We ran ωB97X-D3(BJ) on gaseous SnCl2(NEtMe)⁺ (singlet, cation of: dichloro(ethylmethylamido)tin) (remark: the ion is at best metastable) and found that its shortest centre–ligand Sn–Cl bond distance is 2.231 angstrom, its maximum Sn–Cl distance (central atom to ligand) is 2.240 angstrom, its Sn–N interatomic distance is 1.920 angstrom, its Cl–Sn–Cl valence angle is 113 deg, its narrowest Cl–Sn–N angle is 115 deg and its widest angle at tin between Sn–Cl and Sn–N bonds is 132 deg.
When gaseous SnCl3(OCH2CF3)⁻ (doublet, anion of: trichloro(2,2,2-trifluoroethoxo)tin) is calculated with ωB97X-D3(BJ), the shortest centre–ligand Sn–Cl bond distance is 2.401 angstrom, the maximum Sn–Cl distance (central atom to ligand) is 2.504 angstrom, the Sn–O interatomic distance is 1.996 angstrom, the smallest Cl–Sn–Cl bond angle is 102 deg, the largest angle subtended at Sn by two Cl atoms is 151 deg and the narrowest Cl–Sn–O angle is 93 deg.
We ran ωB97X-D3(BJ) on gaseous SnCl4(NCMe)⁻ (doublet, in loosely held pieces, anion of: (acetonitrile)tetrachlorotin) and found that its smallest Sn–Cl separation is 2.386 angstrom and its Sn–N interatomic distance is 6.817 angstrom.